DFT results

Within rev-vdW-DF2, the dissociation of adsorbed NH₃ into adsorbed NH₂ and H on CH-precovered Ru(0001) (9.8 CH per nm²) (1.02 nm² surface supercell) (remark: this method missed its lab check on clean surfaces' barriers; the barrier may be too high, as the path starts above the reactants' lowest state) is found to have an intrinsic activation energy of the surface step, from the adsorbed reactant of 1.25 eV, a reverse reaction barrier with respect to separately adsorbed products of 1.35 eV and a TS energy shift, covered minus clean surface, gas-referenced of 0.16 eV.
Within optB88-vdW//rev-vdW-DF2, the reaction cyclo[C(CC)CCHCHCH]* → cyclo[CCCHCHCH]* + C2* on Al/Ir-terminated IrAl(110) (remark: the same calculation in rev-vdW-DF2 missed its lab check; a much lower path may exist) is found to have an intrinsic activation energy of the surface step, from the adsorbed reactant of 1.62 eV.
the bond-breaking step CH₃OH* → CH₂OH* + H* on chlorine-precovered rhodium (111), 6.0 Cl nm⁻² (1.01 nm² surface supercell) was studied in RPBE//rev-vdW-DF2, where its intrinsic activation energy of the surface step, from the adsorbed reactant equals 1.02 eV, its reverse reaction barrier with respect to separately adsorbed products equals 0.58 eV and its TS energy shift, covered minus clean surface, gas-referenced equals 0.16 eV.
the reaction SiH2OCH(CH2N(CH3)2)(CH3)* → dmap* + SiH2* on Ni/Si-terminated NiSi(010) (axes b < a < c) (dmap: 1-dimethylamino-2-propoxide) was studied in RPBE//rev-vdW-DF2, where its intrinsic activation energy of the surface step, from the adsorbed reactant equals 0.00 eV.
SiF₂I(a) → SiFI(a) + F(a) on the Si-terminated (112) face of the tetragonal polymorph of MoSi₂ was studied in RPBE//rev-vdW-DF2 (remark: only an estimate, as no saddle converged), where its intrinsic activation energy of the surface step, from the adsorbed reactant equals 0.55 eV.
Within rev-vdW-DF2, C–H scission of CpH* to (Cp)* and H* over the NiAl(110) facet terminated by aluminum and nickel (remark: this method missed its lab check) is found to have an intrinsic activation energy of the surface step, from the adsorbed reactant of 0.66 eV and a TS energy vs. gas-phase reactant of -0.01 eV.
splitting of chemisorbed AlCl₃I into adsorbed AlCl₃ and an iodine adatom on Al-terminated Al₃Ta(110) was studied in r2SCAN+rVV10//rev-vdW-DF2 (remark: the same calculation in rev-vdW-DF2 missed its lab check), where its intrinsic activation energy of the surface step, from the adsorbed reactant equals 0.57 eV.
Within RPBE//rev-vdW-DF2, the dissociation step *CCHCH(C)O → *CCHO + *CHC on the (211) facet of Ir is found to have an intrinsic activation energy of the surface step, from the adsorbed reactant of 0.59 eV.
the surface reaction COOH_ads → CO₂_ads + H_ads on single-crystal Mo(110) was studied in RPBE//rev-vdW-DF2, where its intrinsic activation energy of the surface step, from the adsorbed reactant equals 0.82 eV.
Within RPBE//rev-vdW-DF2, the reaction Al(CH3CH(CH3)O)(C2H5)* → Al(CH3CH(CH3)O)* + C2H5* on Al-terminated γ-TiAl(110) is found to have an intrinsic activation energy of the surface step, from the adsorbed reactant of 0.71 eV.
splitting of chemisorbed SiFCH₃ into adsorbed SiCH₃ and a fluorine adatom on Si-terminated Mo₃Si(110) was studied in r2SCAN+rVV10//rev-vdW-DF2 (remark: the same calculation in rev-vdW-DF2 missed its lab check), where its intrinsic activation energy of the surface step, from the adsorbed reactant equals 0.53 eV.
the reaction Ta(HN(CH3)2)(N(CH3)2)4N* → Ta(N(CH3)2)4N* + HN(CH3)2* on N-terminated ε-TaN(10-11) was studied in RPBE//rev-vdW-DF2, where its intrinsic activation energy of the surface step, from the adsorbed reactant equals 0.33 eV.
Within rev-vdW-DF2, the reaction AlI3* → AlI2* + I* on Al/Sc-terminated Al3Sc(111) (remark: this method missed its lab check) is found to have an intrinsic activation energy of the surface step, from the adsorbed reactant of 0.19 eV and a TS energy vs. gas-phase reactant of -2.34 eV.
the reaction SiClI3* → SiI3* + Cl* on Si-terminated TaSi2(10-12) was studied in optB88-vdW//rev-vdW-DF2 (remark: the same calculation in rev-vdW-DF2 missed its lab check; the path may rise further; only an estimate, as no saddle converged; further bonds break past the saddle), where its intrinsic activation energy of the surface step, from the adsorbed reactant equals 0.23 eV and its TS energy vs. gas-phase reactant equals -0.55 eV.
Within r2SCAN+rVV10//rev-vdW-DF2, the reaction C2* → 2 C* on Si/Ti-terminated C54-TiSi2(131) (axes a < b < c) (remark: the same calculation in rev-vdW-DF2 missed its lab check; the saddle has no imaginary mode on a rigid slab; the surface itself rearranges; a much lower path may exist) is found to have an intrinsic activation energy of the surface step, from the adsorbed reactant of 1.81 eV.
SiHOCH(CH₂N(CH₃)₂)(CH₃)* → dmap* + SiH* on Ni-terminated δ-Ni₂Si(100) (b < a < c) (dmap: 1-dimethylamino-2-propoxide) was studied in rev-vdW-DF2 (remark: this method missed its lab check), where its intrinsic activation energy of the surface step, from the adsorbed reactant equals 0.90 eV.
Within optB88-vdW//rev-vdW-DF2, the elementary step CHCN* + * → CH* + CN* on Al-terminated RuAl(100) (remark: the same calculation in rev-vdW-DF2 missed its lab check) is found to have an intrinsic activation energy of the surface step, from the adsorbed reactant of 2.08 eV.
Within rev-vdW-DF2, the reaction Mo(NH)Cl4* → Mo(NH)Cl3* + Cl* on Mo/N-terminated β-Mo2N(001) (remark: this method missed its lab check) is found to have an intrinsic activation energy of the surface step, from the adsorbed reactant of 0.22 eV.
the dissociation step *Si(CH₃)₂(OH) → *Si(CH₃)(OH) + *CH₃ on the (110) facet of W was studied in RPBE//rev-vdW-DF2, where its intrinsic activation energy of the surface step, from the adsorbed reactant equals 0.62 eV.
the dissociation of adsorbed CH₃CHC into adsorbed CH₂CHC and H on the Co/Si-terminated CoSi(100) surface was studied in optB88-vdW//rev-vdW-DF2 (remark: the same calculation in rev-vdW-DF2 missed its lab check), where its intrinsic activation energy of the surface step, from the adsorbed reactant equals 0.65 eV.